Computed values

Q: What does HSE06 give for the Sc-Zr-Ru compound Sc5ZrRu6 (space group Immm)?
A: The near-Fermi-level density of states (DOS, window half-width ≈ 0.4 eV) is 0.486 states/eV per atom.

Q: What does PBEsol give for the Nb-W compound NbW3 (space group P4_2/mmc)?
A: The near-Fermi-level density of states (DOS, window half-width ≈ 0.4 eV) is 0.659 states/eV per atom.

Q: What does rMS-RPBEl give for an In-on-Zn substitution (site 1 of 2) in Ag-Zn-Ga compound AgZn2Ga (space group R3m) (25% In-doped)?
A: The near-Fermi-level density of states (DOS, window half-width ≈ 0.4 eV) is 0.294 states/eV per atom.

Task: estimate the PBEsol result for In substituting for Nb in NbCo2 (space group Fd-3m) (1 in 8).
Answer: near-Fermi-level density of states (DOS, window half-width ≈ 0.4 eV) 1.457 states/eV per atom, degree of spin polarisation around EF -7.28 % and largest single-site spin moment (m_max) 0.240 μB

Q: What does r2SCAN give for Y2CoNi3Ge4 (space group P-4m2)?
A: The near-Fermi-level density of states (DOS, window half-width ≈ 0.4 eV) is 0.452 states/eV per atom, the degree of spin polarisation around EF is -0.36 % and the largest single-site spin moment (m_max) is 1.180 μB.

Q: What does PBEsol give for a neutral Y vacancy in yttrium silver tin selenide (Y3Ag3SnSe8) (space group R-3m) (periodic cell with 30 atoms)?
A: The near-Fermi-level density of states (DOS, window half-width ≈ 0.4 eV) is 0.438 states/eV per atom.

Q: What does r2SCAN-L give for the neutral Po self-interstitial in NiAs-type NiPo (periodic cell with 32 atoms)?
A: The near-Fermi-level density of states (DOS, window half-width ≈ 0.4 eV) is 0.683 states/eV per atom.

Task: estimate the PBEsol result for a neutral Ba interstitial in Ba2ScZrO6 (space group Fm-3m) (30-atom cell).
Answer: near-Fermi-level density of states (DOS, window half-width ≈ 0.4 eV) 0.583 states/eV per atom